Computed values

amorphous InGaZnO4 of low density (5.24 g/cm³), In atom (bonded to 5 O at 2.04 to 2.34 Å), defect-free, quenched sample 8 by r²SCAN with semicore states (remark: such values missed their lab check, which had only other elements; a learned potential made the glass) => quadrupole coupling constant C_Q of ¹¹⁵In -360 MHz